DFT-PBEsol gives a two-dimensional structure of SnMgO2 a lattice parameter a of 3.897 angstrom, an average nearest-neighbour interatomic distance of 2.046 angstrom, a thickness between the outermost atoms of 1.463 angstrom and an average distance from Mg to its 4 nearest neighbors of 1.981 angstrom.
RPBE gives the (0001) surface of Ru3Ga (space group P63/mmc) (4.4 Å film) (remark: doubtful: it includes the strain energy of another functional's geometry) a surface energy γ of 1.4 J m⁻².
DFT-PBE predicts that As substituting for Ge (site 4 of 4) in Ge4Si (space group C2/m, No. 12) (1 in 24) (remark: doubtful) has an energy of substitution of 0.4 eV.
DFT-PBE predicts that MgZnSe2 (space group R3m, No. 160) has a mh* (harmonic average over directions) of 0.322 m₀, a VRH shear modulus G of 20.16 GPa, a modulus of elasticity (Hill average) of 53.29 GPa, a C11 of 81.88 GPa and a C12 of 35.53 GPa.
DFT-PBEsol gives a (001)-oriented surface of CrB-type nickel monoboride (5.9 Å film) a surface energy γ of 2.8 J m⁻².
MACE-MPA-0 (machine-learned potential) gives TaNb2Al9 (space group Immm, No. 71) (remark: without LO-TO splitting) a top zone-centre optical mode of 371 cm^-1.
MACE-MPA-0 (machine-learned potential) gives neutral C on the Si site (next to 3 C) in Si5C3 (space group P1, No. 1) (32-atom cell, C-rich) an energy of formation of 2.3 eV.
DFT (LDA) gives MnFe (space group Pm-3m, No. 221) (remark: doubtful: it includes the strain energy of another functional's geometry) a formation energy per atom of 0.1 eV per atom.
DFT-HSE06 gives a two-dimensional structure of boron nitride (BN) an electron affinity (EA) of 1.0 eV.
As measured, bulk AlSb (sphalerite, F-43m) has a band gap of 1.58 eV (300 K, indirect). DFT-r2SCAN predicts that a (110)-oriented surface of aluminum antimonide (AlSb) (13.1 Å film) has a theoretical band gap of 1.0 eV.
MACE-MPA-0 (machine-learned potential) predicts that a neutral C vacancy (next to 1 Mo, 3 Ta and 2 W) in Ta2WMoC4 (space group Amm2) (24-atom cell, from the pure elements) has an energy of formation of 1.2 eV.
SevenNet-l3i5 (machine-learned potential) gives CdZn4S4Te (space group R3m, No. 160) a formation energy per atom of -0.7 eV per atom.
DFT-PBEsol predicts that a film with its surfaces parallel to the (100) planes of SnGe (about 11 Å thick, with Pb for the outermost Sn) has an E_vac − EF of 4.0 eV.
PBE+D3(BJ) gives In substituting for Pd in palladium thiophosphate (Pd3P2S8) (space group P-3m1, No. 164) (11.1% In) a total magnetization of the cell of 0.995 μB and a largest atomic spin magnetic moment of 0.234 μB.
DFT-PBEsol predicts that the neutral Ni vacancy in B20 nickel monosilicide (32-atom cell) has an electronic density of states near the Fermi level (within about 0.4 eV) of 0.375 states/eV per atom.
GW (G0W0 from PBE) predicts that Sc2AlInN4 (space group Pmm2, No. 25) has a theoretical band gap of 2.4 eV.
DFT-PBEsol gives CrAsBr (space group R3m, No. 160) a B0 of 39 GPa.
DFT-HSE06 gives Mn substituting for Mo (site 2 of 2) in TiMo3N4 (space group P-6m2, No. 187) (1 in 12) a total magnetization of the cell of 2.122 μB and a largest atomic spin magnetic moment of 3.598 μB.
RPBE+D3 gives Bi substituting for Sn in SnC (space group I-4m2) (under -1.5% of biaxial strain in the (001) plane, 1 in 16) (remark: doubtful: the moment doesn't fit the electron count, so bands are partly filled on this k-mesh) a total magnetization of the cell of 0.777 μB and a largest atomic spin magnetic moment of 0.078 μB.
HSE06@PBE gives a (010)-oriented surface of SnGeTe2 (space group Cm, No. 8) (8.5 Å film) a theoretical minimum direct band gap of 0.878 eV.
DFT-PBE predicts that a (11-20)-oriented surface of LuAP (LuAlO3) (space group R3c, No. 161) (10.5 Å film) has an electron affinity (EA) of 2.6 eV.
DFT-PBEsol gives a (11-20)-oriented surface of HfMoN2 (space group P-6m2, No. 187) (7.3 Å film) an average nearest-neighbour interatomic distance of 2.100 angstrom, a film thickness t from the outermost nuclear positions of 6.015 angstrom and a minimum atomic pair distance r_min of 1.998 angstrom.
DFT-PBEsol gives a (001)-oriented surface of PtSn4 (space group Ccce, No. 68) (6.4 Å film) an average nearest-neighbour interatomic distance of 2.644 angstrom, a film thickness t from the outermost nuclear positions of 5.055 angstrom and a minimum atomic pair distance r_min of 2.618 angstrom.
DFT-PBE predicts that Nb4FeSi (space group P4/mcc, No. 124) has a formation energy per atom of -0.3 eV per atom.